formula  space group  case  theory  remark  result
Al2MoO6  P42/mnm  N on O's site, site 8j at 0.3 0.3 0.33  HSE06  -  trap level Et − Ev (3+/2+) 0.82 eV; trap depth Ec − Et (3+/2+) 1.39 eV
beta-Ga2O3  -  defect pair of carbon incorporated on the oxygen sublattice and fluorine incorporated on the oxygen sublattice (C_O–F_O)  r2SCAN  the host may rearrange around C_O–F_O(+3)  trap level Et − Ev (3+/+) 1.15 eV
Sr2Ge3O8  C2/m  Ge vacancy, site 4h at 0 0.26 0.5  r2SCAN with HSE06 band edges  -  trap level Et − Ev (3−/4−) 3.18 eV; trap depth Ec − Et (3−/4−) 1.48 eV
orthorhombic Ag2SnSe2S  Cmc2_1, #36  hydrogen interstitial (H_i)  HSE06  -  trap level Et − Ev (+/0) 0.80 eV; trap depth Ec − Et (+/0) 0.01 eV